gas-phase SOI2 fragmenting into SOI and atomic iodine by r²SCAN-D4//ωB97X-D3(BJ) (remark: not checked against measurements) → 0 K bond dissociation energy 1.11 eV
reaction HfCl3(O2CH)(g) → HfCl3(g) + O2CH(g) by B2GP-PLYP-D3(BJ)//ωB97X-D3(BJ) (remark: not checked against measurements) → 0 K bond dissociation energy 5.84 eV
reaction TaO(OH)3(g) → TaO(OH)2(g) + OH(g) by PBE0-D3(BJ)//ωB97X-D3(BJ) (remark: not checked against measurements) → 0 K bond dissociation energy 5.39 eV
gas-phase dissociation ZrCl(OEt) → Zr(OEt) + Cl by CCSD(T)//ωB97X-D3(BJ) (remark: not checked against measurements; a ground state's spin is unsure) → 0 K bond dissociation energy 4.98 eV
reaction Ir(OH)2(g) → Ir(OH)(g) + OH(g) by CCSD(T)//ωB97X-D3(BJ) (remark: not checked against measurements; a ground state's spin is unsure) → 0 K bond dissociation energy 4.01 eV
gas-phase dissociation IrMeF2 → IrF2 + CH3 by CCSD(T)//ωB97X-D3(BJ) (remark: not checked against measurements) → 0 K bond dissociation energy 2.54 eV
reaction GaH(AsH3)(g) → GaH(g) + AsH3(g) by ωB97M-V//ωB97X-D3(BJ) (remark: not checked against measurements) → 0 K bond dissociation energy 0.15 eV
reaction SnCl3(O2CH)(g) → SnCl3(g) + O2CH(g) by PBE0-D3(BJ)//ωB97X-D3(BJ) (remark: not checked against measurements) → 0 K bond dissociation energy 3.38 eV